HfPd2P2 in #164 | r2SCAN-L | enthalpy of formation: -0.73 eV/atom
SrLa3Ti4O12 in #25, N atom occupying an O lattice site (site 2 of 6), 1 in 24 | r2SCAN meta-GGA | substitution energy: 2.46 eV
CaRuSn in #129, (100) surface, 9.0 Å film | r2SCAN+rVV10 (remark: doubtful: it includes the strain energy of another functional's geometry) | surface energy: 1.39 J/m2
TbZn3 in Pnma | DFT (PBEsol) | average volume per atom: 17.5 Å³ per atom